gas-phase formation of Sn(C2H5)3(CH3) and Zn(C2H5)(CH3) from Sn(C2H5)2(CH3)2 and Zn(C2H5)2 via ligand exchange by ωB97X-D3(BJ) -> r_Sn–C (new bond in product 1) 2.14 Å, Mayer bond order between the newly bonded Sn and C atoms in the first product 0.98, q_Sn (Hirshfeld, product 1) 0.49 e, length of the newly formed Zn–C bond in the second product 1.94 Å, second-product Mayer bond order for the newly created Zn–C bond 1.01, q_Hirshfeld(Zn) in product 2 0.48 e